DFT results

With HSE06+D3(BJ)//r2SCAN+rVV10, we obtain for an isolated Al adatom on clean β-Si$_3$N$_4$(0001) (remark: the same calculation in r2SCAN+rVV10 missed its lab check on metal adatoms; it lies within the top layers, so is no ordinary adatom; the surface is metastable, as it has a lower form) an atomic adsorption energy with respect to the isolated atom (negative means binding) of -5.096 eV.
Calculations on diffusion of the interstitial B along the Σ9 (221)[1-10] symmetric tilt grain boundary in CsCl-type NiAl with r2SCAN (remark: not checked against measurements; some host atoms leave their sites in the lowest form) yield an energy change on moving the defect from bulk NiAl to the boundary (negative if energetically favourable) of -1.97 eV.
Calculations on the reaction Si-H* + Cu(hfac)2 → Si-Cu(hfac)* + Hhfac (ligand exchange on a hydrogen-ended surface) on 2×1-reconstructed Si(100) with each dimer atom terminated by one H (A = 1.18 nm² per surface cell) with r2SCAN+rVV10 yield a Cu-Si bond length of the newly formed bond in the product of 2.20 Å.
Calculations on a C atom (bonded to H, 2 C and Ru; one of 6 alike) of intact adsorbed Ru(EtCp)2 on bare cubic TaN(100), distorted (coverage 0.65 per nm²) with r2SCAN ΔSCF on r2SCAN+rVV10 geometries (remark: its lab check passed, but had no case like this; the thin slab distorts; the surface is metastable, as it has a lower form; a lower magnetic state wasn't used; partly dissociated, with a bond stretched by over 18%; the slab is probably too thin, so it may be 0.4 eV off; a bond of the surface opens; a charge-transfer final state, so the main line may lie higher) yield a C 1s core-level binding energy (CLBE, Fermi-level reference, aligned to one measured peak) of 284.65 eV.
With B2GP-PLYP-D3(BJ)//ωB97X-D3(BJ), we obtain for the gas-phase dissociative ionization e⁻ + NbF5(NCMe) → NbF4(NCMe) + F⁺ + 2 e⁻ (NCMe: acetonitrile) (remark: not checked against measurements) a thermochemical reaction threshold ΔE(0 K) of 22.71 eV.
Calculations on wurtzite AlN co-doped with Zn (16.7% of cation sites) and Ti (16.7% of cation sites) (uniform switching path through layered-hexagonal, (0001) film, ε$_{biax}$ = -1%, one quasirandom Al$_{32}$Zn$_8$Ti$_8$N$_{48}$ cell) with r2SCAN (remark: not checked against measurements) yield a polarisation switching barrier of 406.2 meV per formula unit, a relative energy of the reversed state (initial state = 0, dopants not redistributed) of -2.1 meV per formula unit and a spontaneous polarisation along c, taken as half the switched charge of 133.5 μC/cm2.
With TASK on r2SCAN geometries, we obtain for 3C-SiC (space group F-43m) doped with 1.5×10²¹ cm⁻³ Mg occupying 3.12% of the Si sites (periodic neutral impurities, r2SCAN lattice of the undoped host, spin-orbit coupling neglected) (remark: not checked against measurements; a negative gap means that bands overlap; its carriers are neither clearly free nor bound) a calculated gap between occupied and unoccupied bands of the doped supercell at the sampled k-points of -0.156 eV.
With RPBE, we obtain for interstitial He at the 1/2⟨110⟩ edge dislocation in Ni [Fm-3m] (Burgers vector 1/2⟨110⟩, line along ⟨112⟩, glide plane (111), one defect per 8.7 Å of line) (remark: the same calculation in r2SCAN missed its lab check) an E$_b$ to the dislocation, positive if attractive of 1.12 eV.
With LAK with a full core hole on r2SCAN geometries, we obtain for an O atom (of a hydroxyl; neighbours In at 2.13 Å (which has 6 O), In at 2.19 Å (5 O), In at 2.30 Å (6 O); H at 1.000 Å; 1.0 Å from the defect) at interstitial H (charge +1; as a hydroxyl; nearest metals Ga at 2.5 Å, In at 2.6 Å, In at 2.6 Å, In at 2.9 Å and In at 2.9 Å) in a-InGaO (In:Ga = 1:2) (broadened by 1 eV, energy scale aligned to the experimental peak of ZnO) (remark: not checked against measurements; a learned potential made the glass; includes a lasting rearrangement of the glass) a cross section at the 1st of 3 maxima in the O K-edge NEXAFS spectrum of 0.83 Mb, an O K-edge XAS intensity at the top of peak 2 of 3 (as a cross section) of 1.19 Mb and an O K-edge XANES intensity at the top of peak 3 of 3 (as a cross section) of 0.42 Mb.
With r2SCAN, we obtain for an O atom (bonded to 4 In at 2.07 to 2.25 Å) in amorphous In-Ga oxide (In:Ga = 3:1) (defect-free, quenched sample 6) (remark: such values missed their lab check; a learned potential made the glass) a ¹⁷O quadrupolar coupling constant C_Q of 2.83 MHz and an EFG tensor asymmetry of 0.28.
Calculations on a surface Ge atom (bonded to 3 Ge, and to Zr of the adsorbate; 0.3 Å below the adsorbate-free surface's top heavy atom) beside the adsorbed product of the step Zr(NMe2)4 → Zr(NMe2)3* + NMe2* on bare Ge(100), with buckled dimers (p(2×2)) (coverage 0.78 per nm²) with r2SCAN+rVV10 (remark: the product may have lower forms) yield a minimum Ge–Ge bond length of 2.46 Å, an upper end of the Ge–Ge bond-length range of 2.53 Å and a length of the Ge-Zr bond to the adsorbed species of 2.72 Å.
Calculations on the aqueous oxidation of the Si-H bond of Si(SiH3)2(OH)-H (a cluster model of silicon) by H2O2 with F⁻ (3 further explicit waters, etchant at 1 mol/L, its parts already together, multistep oxidation) with LC-ωPBE-D3(BJ)/SMD//B3LYP-D4 (remark: this method missed its lab check) yield a free energy of the pre-reaction complex with respect to the isolated reactants at 25 °C of 13.1 kJ/mol, a free energy ΔG of the reaction intermediate referenced to infinitely separated reactants (adduct, 25 °C) of 47.7 kJ/mol, a second transition-state free energy at 25 °C for oxygen–hydrogen bond formation with hydrogen transfer and cleavage of the Si–H and O–O bonds, referenced to infinitely separated reactants of 116.1 kJ/mol and a relative Gibbs energy of the post-reaction complex (25 °C, separated reactants as zero) of -421.2 kJ/mol.
With r2SCAN, we obtain for an O atom (bonded to 1 Ga and 2 Zn; 3.47 Å from the defect) at an O vacancy (charge 0; the missing O was bonded to 4 Zn; nearest metals Zn at 1.8 Å, Zn at 1.8 Å, Zn at 1.9 Å, Zn at 3.0 Å and Ga at 3.3 Å) in a-GaZnO (Ga:Zn = 1:1) (remark: such values missed their lab check; a learned potential made the glass) a ¹⁷O quadrupolar coupling constant C_Q of 3.80 MHz and an EFG tensor asymmetry of 0.76.
Calculations on a 5-atom Ti cluster on bare RuAl(110) (unreacted with the surface) with RPBE (remark: the same calculation in r2SCAN+rVV10 missed its lab check) yield an energy of the non-flat (heaped or upright) geometry referenced to the flat-lying geometry of 2.35 eV.
With HSE06, we obtain for a Ga vacancy near the interface of SiO2 on the polar faces of Al0.25Ga0.75N (3.2 Å into the Al0.25Ga0.75N from interface 1, the metal face, (0001), of Al0.25Ga0.75N against SiO2, at a site bonded to 4 N) (remark: one site in one model; this method missed its lab check) a trap energy E$_T$ − E$_v$ in Al$_{0.25}$Ga$_{0.75}$N band-edge reference, vertical transition 0 → -1 of 2.16 eV, an E$_{relax}$ after vertical transition (0 → -1) of 0.59 eV, a trap energy E$_T$ − E$_v$ in Al$_{0.25}$Ga$_{0.75}$N band-edge reference, vertical transition -1 → 0 of 0.98 eV, an E$_{relax}$ after vertical transition (-1 → 0) of 0.58 eV and a configuration coordinate displacement ΔQ for the 0/-1 transition of 2.1 amu^½ Å.
Calculations on Cl grain boundary diffusion along the Σ9 (114)[1$\bar{1}$0] symmetric tilt boundary in fcc Rh with RPBE (remark: the same calculation in r2SCAN missed its lab check; may depend on the cell's width) yield a migration energy of the Cl interstitial or interstitialcy along [22$\bar{1}$] of 2.17 eV.